CrTa₁₆Mo₇O₄₈ (No. 1) / r²SCAN+U (remark: the magnetic order is undecided) / net magnetic moment: 0.03 μB/atom
Ag₁₆Be₈Ge₇TeO₃₂ (No. 5) / DFT-HSE06 / net magnetic moment: 0.00 μB/atom
KTaWO₆ (No. 9) / DFT-HSE06 / net magnetic moment: 0.00 μB/atom
K₂Pt (No. 140) / r²SCAN+rVV10 (remark: the magnetic order is undecided) / net magnetic moment: 0.08 μB/atom